Within SevenNet-0 (machine-learned potential), Ni₂TiSb [P6₃/mmc] is found to have a Voigt–Reuss–Hill shear modulus of 16.78 GPa, a Young's modulus E in the Hill approximation of 48.47 GPa, a C11 of 174.6 GPa, a C12 of 156.8 GPa, a C13 of 111.9 GPa and a C33 of 191.1 GPa. Within MACE-MPA-0 (machine-learned potential), InBa₂SbTe₅ [Cmc2₁] is found to have a Voigt–Reuss–Hill shear modulus of 12.92 GPa, a Young's modulus E in the Hill approximation of 33.31 GPa, a Voigt-Reuss-Hill Poisson ratio ν_VRH of 0.290, a speed of sound (longitudinal, polycrystalline) of 2.780 km/s, an isotropic aggregate VS of 1.513 km/s and a Debye temperature derived from elastic moduli of 150.0 K. Measurements on unstrained CdTe (F-43m) find a shear modulus of 14.2 GPa and a Young's modulus of 36.5 GPa. Within MACE-MPA-0+D3(BJ) (machine-learned potential), cinnabar-type cadmium telluride [P3₂21] (using the HgTe cell parameters) is found to have a Voigt–Reuss–Hill shear modulus of 17.10 GPa, a Young's modulus E in the Hill approximation of 45.81 GPa, a C11 of 63.41 GPa, a C12 of 30.24 GPa, a C13 of 42.16 GPa and a C33 of 82.59 GPa. GaIn₃As₃Sb [Amm2] was studied in GGA-PBEsol, where its Voigt–Reuss–Hill shear modulus equals 25.63 GPa, its Young's modulus E in the Hill approximation equals 66.15 GPa, its Voigt-Reuss-Hill Poisson ratio ν_VRH equals 0.290, its estimated Vickers hardness (empirical correlation) equals 3.871 GPa, its speed of sound (longitudinal, polycrystalline) equals 3.948 km/s and its isotropic aggregate VS equals 2.146 km/s. TiCoLi₂O₄ [P1] (P1-type ordering) was studied in rigid-ion Morse (force field) (remark: not the ground state), where its Voigt–Reuss–Hill shear modulus equals 55.53 GPa, its Young's modulus E in the Hill approximation equals 145.8 GPa, its highest Γ-point phonon frequency of the simulation cell equals 770.8 1/cm and its energy relative to the C2/m ordering equals -10.03 meV/atom. Mg₄GeSiO₈ [F4̄3m] was studied in MACE-MPA-0 (machine-learned potential), where its Voigt–Reuss–Hill shear modulus equals 101.0 GPa, its Young's modulus E in the Hill approximation equals 249.7 GPa, its C11 equals 271.9 GPa, its C12 equals 100.8 GPa, its C44 equals 112.8 GPa and its Voigt-Reuss-Hill Poisson ratio ν_VRH equals 0.236. BiSbSeTe₂ [R3m] was studied in optB88-vdW, where its Voigt–Reuss–Hill shear modulus equals 18.31 GPa, its Young's modulus E in the Hill approximation equals 45.71 GPa, its C11 equals 71.40 GPa, its C12 equals 18.29 GPa and its C13 equals 19.33 GPa. Within PET-OMat-S (machine-learned potential), Ga3Al2N2Sb3 [Cm] is found to have a Voigt–Reuss–Hill shear modulus of 28.89 GPa, a Young's modulus E in the Hill approximation of 76.36 GPa, a Voigt-Reuss-Hill Poisson ratio ν_VRH of 0.321, a speed of sound (longitudinal, polycrystalline) of 4.544 km/s, an isotropic aggregate VS of 2.332 km/s and a Debye temperature derived from elastic moduli of 284.1 K. Pt₄SiGe₃ [Pm] was studied in PET-OMat-S (machine-learned potential), where its Voigt–Reuss–Hill shear modulus equals 44.11 GPa, its Young's modulus E in the Hill approximation equals 120.4 GPa, its Voigt-Reuss-Hill Poisson ratio ν_VRH equals 0.365, its speed of sound (longitudinal, polycrystalline) equals 4.005 km/s, its isotropic aggregate VS equals 1.846 km/s and its Debye temperature derived from elastic moduli equals 243.4 K. ZnMg₃F₈ [Cmmm] was studied in SevenNet-l3i5 (machine-learned potential), where its Voigt–Reuss–Hill shear modulus equals 45.59 GPa, its Young's modulus E in the Hill approximation equals 117.1 GPa, its Voigt-Reuss-Hill Poisson ratio ν_VRH equals 0.284, its speed of sound (longitudinal, polycrystalline) equals 6.590 km/s, its isotropic aggregate VS equals 3.618 km/s and its Debye temperature derived from elastic moduli equals 531.5 K. Si₃Ge₃N₈ [R3] was studied in PET-MAD-S 1.6 (machine-learned potential), where its Voigt–Reuss–Hill shear modulus equals 133.4 GPa, its Young's modulus E in the Hill approximation equals 338.5 GPa, its C11 equals 458.4 GPa, its C12 equals 152.3 GPa, its C13 equals 116.9 GPa and its C33 equals 503.5 GPa. zinc-blende SiGe [F-43m] was studied in GFN1-xTB (tight binding), where its Voigt–Reuss–Hill shear modulus equals 39.08 GPa, its Young's modulus E in the Hill approximation equals 100.2 GPa and its total energy with respect to the I4̄m2 structure equals 18.36 meV/atom.